{"formula": "the gas-phase ligand exchange WOCl4 + Ga(CH3)3 → WO(CH3)Cl3 + Ga(CH3)2Cl", "xc": "ωB97M-V//ωB97X-D3(BJ)", "remark": "not checked against measurements", "reaction enthalpy at 298 K [kJ/mol]": -53.7, "Gibbs energy of reaction at 100 °C and 1 bar [kJ/mol]": -58.1, "Gibbs energy of reaction at 200 °C and 1 bar [kJ/mol]": -59.7, "Gibbs energy of reaction at 300 °C and 1 bar [kJ/mol]": -61.3, "Gibbs energy of reaction at 400 °C and 1 bar [kJ/mol]": -62.9}